Task: estimate the r²SCAN-D4//ωB97X-D3(BJ) result for the gas-phase dissociative ionization e⁻ + Y(SMe)3 → Y(SMe)2 + SMe⁺ + 2 e⁻ (remark: not checked against measurements).
Answer: thermochemical threshold energy at 0 K 12.87 eV

Task: estimate the PBE0-D3(BJ)//ωB97X-D3(BJ) result for the dissociative attachment of a free electron to ReF6 (gas phase, products ReF5⁻ and F) (remark: not checked against measurements).
Answer: thermochemical threshold energy at 0 K 0.71 eV